crystal, space group, system, theory, remark, result, lab value
Ru₃OsTe₄Se₄, "C2/m, No. 12", -, B3PW91, doubtful: it includes the strain energy of another functional's geometry, energy of mixing from OsTeSe and RuTeSe in the P2/m structure -0.647 meV/atom, -
CrRu2Zn, P4/mmm, "(110) surface, 8.1 Å film", HSE06, -, work function 4.8 eV, -
tetragonal potassium niobium oxide, -, "substitutional nickel impurity at the niobium site (Ni_{Nb}), dopant: Ni, 25%", PBEsol, "doubtful: the moment doesn't fit the electron count, so bands are partly filled on this k-mesh", net spin moment of the cell 0.628 μB; largest spin moment on one atom 0.062 μB, -
Ta₂Mo₂Se₅Te₃, "P3m1, No. 156", "substitutional phosphorus impurity at the tellurium site (P_{Te}) (site 1 of 3), substituted fraction x = 1/9", HSE06, -, density of states within about 0.4 eV of the Fermi level 0.187 states/eV per atom; spin polarisation near the Fermi level 13.91 %; net spin moment of the cell 4.754 μB; largest spin moment on one atom 0.493 μB, -
GaS (gallium(II) sulfide), "C2/m, No. 12", "ultrathin sheet, number of layers: 2", MS1, -, electron affinity 3.4 eV, -
InAl₃P₂Sb₂(11-20) surface, "R3m, No. 160", t_film = 6.3 Å, PBEsol+D3, -, ionization potential 5.0 eV, -
wurtzite-stannite copper zinc silicon sulfide, -, "substitutional zirconium impurity at the zinc site (Zr_{Zn}), substituted fraction x = 1/4", LDA, -, calculated widest gap near the Fermi level 1.256 eV; calculated gap between filled and empty levels 0.059 eV, "undoped Cu2ZnSiS4 (wurtz-stannite, Pmn21): band gap = 3.1 eV (indirect, E parallel to c, extrapolated to 0 K)"
Cd₅STe₄(100) surface, "Imm2, No. 44", t_film = 6.7 Å, WC, -, ionization potential 5.4 eV, -